monoclinic In₈PAs₆Sb (Cm, #8) by PBEsol0+SOC -> calculated widest band gap in the vicinity of the Fermi level 0.500 eV, calculated E_LUMO − E_HOMO 0.500 eV
BaIrIn2 (Cmcm), (110) surface, 12.3 Å film by HSE06 hybrid DFT (remark: doubtful: it includes the strain energy of another functional's geometry) -> γ_surf 0.92 J/m²
CaLa4Zn5 (P4/mmm) by MACE-MPA-0 (machine-learned potential) -> c44 27.14 GPa, Voigt-Reuss-Hill Poisson ratio ν_VRH 0.265, longitudinal acoustic velocity (polycrystalline average) 3.421 km s⁻¹, isotropic aggregate VS 1.934 km s⁻¹, Debye characteristic temperature from elastic data 215.1 K
LaTi2Rh2 (I4/mmm) by MGGAC -> D(E) averaged from about 0.4 eV below to about 0.4 eV above EF 0.892 states/eV per atom
tetragonal Ba₄SbBiO (I4mm, #107), (100) slab, t_film = 10.4 Å by r2SCAN meta-GGA -> E_vac − E_VBM 2.27 eV
tetragonal TiNbV (P4/nmm, #129), (110) slab, t_film = 8.9 Å by r2SCAN+rVV10 -> E_vac − EF 4.69 eV
AgBiF4 (I41md), (100) surface, 11.5 Å film by HSE06 hybrid DFT -> E_vac − E_VBM 6.96 eV
trigonal CsMnBiCl₆ (P312, #149), (112̄0) slab, t_film = 6.8 Å by AM05 -> total magnetic moment per atom 0.56 μB per atom
rhombohedral Ga₂Al₅P₇ (R3m, #160), As_P defect (site 5 of 7), substituted fraction x = 1/21 by N12 (remark: doubtful: it includes the strain energy of another functional's geometry) -> substitution energy 0.40 eV
IrPtSn4 (P4/mmm), (101) surface, 3.7 Å film by r2SCAN+rVV10 (remark: doubtful) -> D(E) averaged from about 0.2 eV below to about 0.2 eV above EF 0.619 states/eV per atom
stannite-type Cu₂ZnSiTe₄, Nb_Si defect, substituted fraction x = 1/4 by HSE06 hybrid DFT -> substitution energy 0.39 eV
monoclinic B₃PAsSb (Cm, #8), (010) slab, t_film = 3.4 Å by r2SCAN meta-GGA -> E_vac − E_CBM 4.16 eV
monoclinic Zn₃SSe₂ (Cc, #9), (010) slab, t_film = 17.6 Å by DFT-LDA -> E_vac − E_CBM 4.40 eV
VPd5Au2 (I4/mmm), neutral H interstitial, 32-atom cell by r2SCAN meta-GGA -> maximum change in position of a host atom 0.087 angstrom
RbUCuS3 (Cmcm), Cl substituting for S (5-fold site), 1 in 18 by BEEF-vdW (remark: doubtful: it includes the strain energy of another functional's geometry) -> substitution energy -0.01 eV
monoclinic Zn₂SbPI₂ (Pm, #6) by LDA (VWN) (remark: doubtful: it includes the strain energy of another functional's geometry) -> mixing energy relative to ZnSbI and ZnPI in the Cmcm structure 13.87 meV/atom
TaTi5In2 (I4/mmm) by HSE06 hybrid DFT -> atomic volume 18.1 A^3/atom
Mg7In2Ga2 (C2/m) by GGA-PBEsol -> lattice parameter a 7.092 angstrom, b-axis length 8.498 angstrom, cell parameter along the c axis 8.165 angstrom, calculated density 3.769 g/cm3, average nearest-neighbor distance 2.848 angstrom, conventional-cell β 105.1 deg
In5Ga3P4As4 (Cm), Ru substituting for Ga (site 2 of 3), 1 in 6 by r2SCAN+rVV10 -> calculated E_LUMO − E_HOMO 0.000 eV
cubic Cr₂₃C₆ (Fm3̄m, #225), Al_Cr defect (4-fold site), substituted fraction x = 1/23 by MS-B86bl (remark: doubtful: it includes the strain energy of another functional's geometry) -> substitution energy -0.13 eV
tetragonal La₃Ni₂N₃P₂ (I4/mmm, #139), (100) slab, t_film = 5.7 Å by HSE06 hybrid DFT -> D(E) averaged from about 0.2 eV below to about 0.2 eV above EF 0.399 states/eV per atom
trigonal In₂NP (P3m1, #156), neutral V_P defect (site 1 of 2), supercell of 32 atoms by GGA-PBEsol -> calculated E_LUMO − E_HOMO 0.000 eV
hexagonal HfCo₆Si₆ (P6/mmm, #191), (101̄1) slab, t_film = 11.0 Å by r2SCAN+rVV10 -> E_vac − EF 5.09 eV
InGa2AlO6 (C2/c) by SevenNet-0 (machine-learned potential) -> E_form -2.08 eV/atom